Task: estimate the r²SCAN+rVV10 result for the reaction HfCp2Cl2 → Hf(C5H5)2Cl* + Cl* (HfCp2Cl2 = dichlorobis(cyclopentadienyl)hafnium) on clean (111) facet of Pt (in-plane cell area 1.07 nm²) (remark: its electronic state is in doubt; the saddle covers only part of the step; the saddle may be that of another motion).
Answer: Hf–Cl separation at the saddle point for the bond that breaks 4.12 Å and TS imaginary frequency (lower bound) 60 cm-1

Q: What does B2GP-PLYP-D3(BJ)//ωB97X-D3(BJ) give for dissociative electron attachment to gas-phase HfF4(NH3) yielding F⁻ and HfF3(NH3) (remark: not checked against measurements)?
A: The thermodynamic threshold energy at 0 K is 3.70 eV.